Calculated properties

Calculations on the recoil ejection of Br from the surface of initially clean Ge(100)-p(2×2) (asymmetric dimers) with 3.1 Br/nm² added (outermost Br atom with 1 Br-Ge bond to the surface, 3.893 eV recoil along the outward surface normal, 1.28 nm² cell, 0 K, single trajectory) with r2SCAN molecular dynamics yield a restoring force on the bromine atom at t = 17.31 fs of 2.00 eV/Å, a restoring force on the bromine atom at t = 38.36 fs of 1.82 eV/Å, a restoring force on the bromine atom at t = 64.44 fs of 1.40 eV/Å, a restoring force on the bromine atom at t = 97.89 fs of 0.72 eV/Å and a restoring force on the bromine atom at t = 133.89 fs of 0.37 eV/Å.